{"formula": "gas-phase electron–SiH3(NiPr2) collision process yielding the SiH2(NiPr2)⁺ fragment ion, a neutral H atom and 2 free electrons", "xc": "ωB97M-V//ωB97X-D3(BJ)", "remark": "not checked against measurements", "0 K thermochemical threshold energy [eV]": 9.71}
{"formula": "reaction Ru(PF3)5(g) + 15/2 N2H4(g) → Ru(s) + 15/2 N2(g) + 5 PH3(g) + 15 HF(g)", "xc": "RPBE//rev-vdW-DF2", "remark": "this method missed its lab check, putting depositions too far uphill", "electronic contribution to the reaction energy [eV]": 3.64, "Gibbs free energy of reaction at 200 °C and 1 bar partial pressure of each gas [eV]": -12.31, "Gibbs free energy of reaction at 300 °C and 1 bar partial pressure of each gas [eV]": -15.08, "Gibbs free energy of reaction at 400 °C and 1 bar partial pressure of each gas [eV]": -17.87}
{"formula": "bare W(110)", "case": "phenylphosphonic acid adsorbed, 1.13 nm² cell", "xc": "transition-state theory on optB88-vdW//r²SCAN+rVV10", "remark": "not checked against measurements", "Arrhenius parameter E_a of molecular desorption at 250 °C [eV]": 3.64, "base-10 logarithm of the rate constant for desorption of the intact molecule in s⁻¹ at 150 °C": -23.0, "base-10 logarithm of the rate constant for desorption of the intact molecule in s⁻¹ at 250 °C": -14.7, "base-10 logarithm of the rate constant for desorption of the intact molecule in s⁻¹ at 350 °C": -9.1, "base-10 logarithm of the rate constant for desorption of the intact molecule in s⁻¹ at 450 °C": -5.1}
{"formula": "gas-phase dissociative electron attachment e⁻ + GaH3(SMe2) → GaH2(SMe2)⁻ (as loosely held pieces) + H", "xc": "B2GP-PLYP-D3(BJ)//ωB97X-D3(BJ)", "remark": "not checked against measurements", "0 K thermochemical threshold energy [eV]": 2.74}
{"formula": "bare Mo(110)", "case": "HfCl4 adsorbed on a full inhibitor layer of ethanol (bound by EtOH → C2H5O* + ½ H2; 5.9 per nm²), 1.54 nm² cell", "xc": "r²SCAN+rVV10", "remark": "not checked against measurements", "non-dissociative adsorption energy (negative if bound) [eV]": -0.41}
{"formula": "hydroxylated (101) face of α-cristobalite (SiO2) bearing 4.9 Q³ silanols per nm²", "case": "etch step (*O)Si(OH)3 + H3PO4(g) → *OH + Si(OH)3(OPO(OH)2)(g) (H3PO4 breaking the last Si-O back bond; once the site has reacted with 2 H2O), simulation cell of 1.63 nm²", "xc": "HSE06-D3(BJ)//r²SCAN+rVV10 with a CCSD(T) cluster correction", "remark": "r2SCAN+rVV10 missed its lab check on barriers; a better way to the gas may need less", "overall reaction barrier, taken as the greatest climb from any state to a later one on the energy profile including desorption [eV]": 2.00}
{"formula": "Pbcn-phase Hf0.5Zr0.5O2 with Ce substituting 6.25% of the cations", "case": "epitaxially strained to the (001) plane of the polar phase at 0% biaxial strain, in its own lowest-energy orientation, single Hf15Zr15Ce2O64 SQS", "xc": "r²SCAN+rVV10", "mean Bader net atomic charge on cerium [e]": 2.44, "mean Bader net atomic charge on hafnium [e]": 2.74, "mean Bader net atomic charge on zirconium [e]": 2.70, "mean Bader net atomic charge on oxygen [e]": -1.35}
{"formula": "benzotriazole adsorbed on Co(0001), with a full layer of H in fcc hollows", "case": "not dissociated, surface concentration 1.19E14 cm-2", "xc": "vdW-DF2", "remark": "not checked against measurements", "adsorption energy (negative if bound) [eV]": -0.60}
{"formula": "amorphous In-Ga-Zn oxide (In:Ga:Zn = 3:1:1)", "case": "O atom (bonded to 3 In at 2.01 to 2.15 Å), defect-free, quenched sample 4", "xc": "r²SCAN with semicore states", "remark": "such values missed their lab check; a learned potential made the glass", "¹⁷O NMR quadrupolar coupling parameter C_Q [MHz]": 5.69}
{"formula": "the reaction Ir(EtCp)* + O* → Ir* + cyclo[C(CH2CH3)(O)CHCHCHCH]* on Ir(111)", "xc": "rev-vdW-DF2", "remark": "this method missed its lab check; the saddle is only one stage's, and another may be higher; the barrier may be too low, as DFT didn't follow the whole path; DFT didn't follow the whole path", "transition-state energy relative to the separately adsorbed reactants [eV]": 2.31}
{"formula": "gas-phase dissociative ionization e⁻ + Ir(Me-amd)(C2H4)2 → Ir(C2H4)2⁺ + Me-amd + 2 e⁻", "case": "Me-amd: N,N'-dimethylacetamidinato", "xc": "ωB97M-V//ωB97X-D3(BJ)", "remark": "not checked against measurements; a ground state's spin is unsure", "0 K thermochemical threshold energy [eV]": 11.00}
{"formula": "β-Si3N4(0001) with 6.0 F and 6.0 NH per nm²", "case": "C atom (in C2H6Al; bonded to 3 H and Al; one of 2 alike) of reacted AlMe3 (split into C2H6AlF (with F from the slab, with no bond to the surface) and CH3 (on Si)), coverage 0.67 per nm²", "xc": "r²SCAN ΔSCF on r²SCAN+rVV10 geometries", "remark": "its lab check passed, but had no case like this; other products may be lower", "C 1s XPS binding energy referred to the vacuum level of the surface before adsorption and calibrated to a single measured peak [eV]": 289.30}
{"formula": "clean Si(001)-2×1", "case": "reaction SbH3(g) → SbH2* + H* (dissociative adsorption) at facing atoms of two dimer rows (bare Si and bare Si), 2.36 nm² cell", "xc": "r²SCAN+rVV10", "remark": "a state with two lone dangling bonds may have a lower, spin-polarized form", "zero-point correction to the reaction energy (from the separated reactants to the product) [eV]": 0.08}
{"formula": "a-InGaZnO4 cooled at a rate of 3 × 10¹² K/s", "case": "Zn atom (neighbours O at 1.90, 1.98 and 2.04 Å; H at 1.74 Å; nearest metal Ga at 2.85 Å; 1.74 Å from the defect) at an O vacancy holding one H (charge +1; as H on metal; the missing O was bonded to 2 In and 1 Zn; nearest metals Zn at 1.8 Å, In at 2.1 Å, In at 2.1 Å, Ga at 3.3 Å and Zn at 3.5 Å)", "xc": "LAK ΔSCF on r²SCAN geometries", "remark": "not checked against measurements; a learned potential made the glass; without the cell's charged background, about 0.2 eV higher per unit of positive charge", "Zn 2p core-level binding energy shift relative to the Zn average in the defect-free film [eV]": 0.73}
{"formula": "amorphous In-Ga-Zn oxide (In:Ga:Zn = 1:1:2)", "case": "Ga atom (bonded to 4 O; 3.84 Å from the defect) at an O vacancy holding one H (charge -1; as H on metal; the missing O was bonded to 1 Ga and 2 Zn; nearest metals Zn at 1.6 Å, Zn at 1.9 Å, Ga at 2.0 Å, Zn at 2.9 Å and Ga at 3.3 Å)", "xc": "r2SCAN meta-GGA", "remark": "such values missed their lab check; a learned potential made the glass; it may ionize in a larger cell; metals trap two of the electrons, and in HSE06 such forms are almost never as stable as charge +1; the sign means little, as η is near 1", "gallium-71 quadrupolar coupling C_Q [MHz]": 22.0, "asymmetry parameter η of the electric field gradient tensor": 0.94}
{"formula": "bare Si(001)-(2×1) surface, biaxial strain −1.5%", "case": "reaction Ge (adatom) + Si (top layer) → Ge (top layer) + Si (adatom) (an adatom's exchange into the top layer), A = 2.29 nm² per surface cell", "xc": "rev-vdW-DF2//r²SCAN+rVV10", "remark": "not checked against measurements; a bare dimer is flat rather than buckled in some state; a spin crossing wasn't calculated; its electronic state is in doubt", "activation energy [eV]": 1.21, "reverse barrier [eV]": 0.89}